PET-OMat-S (machine-learned potential) gives Zr2TiSe6 (space group P-31m) (remark: doubtful: it includes the strain energy of another functional's geometry) an E_form of -1.25 eV/atom. DFT-r2SCAN predicts that SnGa₃Ni₂Sc₆ (space group I4mm, #107) has an E_form of -0.59 eV/atom. DFT-r2SCAN predicts that Bi₂CuKRb₂Cs₂ (space group R3̄m, #166) has an E_form of -0.41 eV/atom. DFT-PBEsol gives PdHf₂Si₂ (space group C2/m, #12) an E_form of -0.93 eV/atom. BLYP gives Cu₃Pt₄Co (space group I4/mmm, #139) (remark: doubtful: it includes the strain energy of another functional's geometry) an E_form of -0.02 eV/atom. SevenNet-l3i5 (machine-learned potential) predicts that Ni₃Co₆WTi₂ (space group R3m, #160) has an E_form of -0.28 eV/atom. DFT-HSE06 predicts that Fe₂MnSiGe (space group P2/m, #10) (remark: doubtful: it includes the strain energy of another functional's geometry) has an E_form of 0.01 eV/atom. DFT-PBEsol predicts that Al₆Ru₅Pt (space group Cmmm, #65) has an E_form of -0.74 eV/atom. DFT-PBEsol predicts that SnPb4S3Se2 (space group I4/mmm) has an E_form of -0.52 eV/atom. DFT-PBEsol gives Sn2SO5 (space group P-421c) an E_form of -1.44 eV/atom. DFT-r2SCAN gives BiAgOSe (space group P4/nmm, #129) an E_form of -0.73 eV/atom. DFT (LDA) predicts that C₁₆H₂₈N₂O₂Hg (space group C2, #5) (remark: doubtful: it includes the strain energy of another functional's geometry) has an E_form of -0.24 eV/atom. rSCAN gives Zn₁₂TiHfY₂ (space group P6̄m2, #187) (remark: doubtful: it includes the strain energy of another functional's geometry) an E_form of -0.24 eV/atom. RPA@r2SCAN gives Al₄ZrTi (space group F4̄3m, #216) an E_form of -0.45 eV/atom. DFT-HSE06 gives Sn₃MnSr (space group Pm3̄m, #221) (remark: not the ground state) an E_form of -0.02 eV/atom. rSCAN predicts that IrY₄Se₃ (space group Cmmm, #65) (remark: doubtful: it includes the strain energy of another functional's geometry) has an E_form of -1.78 eV/atom. DFT-r2SCAN gives Cd₃GeO₄ (space group P1, #1) an E_form of -1.28 eV/atom. PET-MAD-S 1.6+D3(BJ) (machine-learned potential) gives In4SeS3 (space group Cm) an E_form of -0.74 eV/atom. DFT-PBEsol predicts that MnFe4Al3 (space group P4/mmm) has an E_form of -0.27 eV/atom. DFT (LDA) gives ZnCdSe₂ (space group Pna2₁, #33) (remark: doubtful: it includes the strain energy of another functional's geometry) an E_form of -0.53 eV/atom. SCAN+rVV10 predicts that XeN₂O₄F₂ (space group P1̄, #2) has an E_form of -0.35 eV/atom. DFT (LDA) predicts that AlInScN₃ (space group P3m1, #156) (remark: doubtful: it includes the strain energy of another functional's geometry) has an E_form of -1.40 eV/atom. DFT-r2SCAN predicts that In₉GdCa₂ (space group I4/mmm, #139) has an E_form of -0.44 eV/atom. PET-OMat-S (machine-learned potential) gives Al₃Ru₂ (space group I4/mmm, #139) an E_form of -0.68 eV/atom. RPA@r2SCAN gives CuPt (space group C2/m, #12) an E_form of -0.14 eV/atom. PET-OMat-S (machine-learned potential) predicts that RhPdIn2 (space group Fm-3m) has an E_form of -0.42 eV/atom. DFT (LDA) predicts that K₂CsAsO₄ (space group I4̄2m, #121) (remark: doubtful: it includes the strain energy of another functional's geometry) has an E_form of -1.90 eV/atom. optPBE-vdW predicts that Co₂U (space group Fd3̄m, #227) (remark: doubtful: it includes the strain energy of another functional's geometry) has an E_form of -0.25 eV/atom. MACE-MPA-0 (machine-learned potential) predicts that Sn₅Ge₂C₃ (space group R3m, #160) has an E_form of 0.52 eV/atom. DFT-PBEsol gives GaNbHfC (space group P6̄m2, #187) an E_form of -0.73 eV/atom. DFT-PBEsol predicts that Ba2Au4Zn3Ga (space group P-4m2) has an E_form of -0.50 eV/atom. SCAN+rVV10 gives Li2PbGeS3Se (space group Cc) (remark: doubtful: it includes the strain energy of another functional's geometry) an E_form of -0.93 eV/atom.